Computed values

According to HSE06, CaZn4Se5 [I-4m2] has a calculated smallest direct gap of 2.399 eV.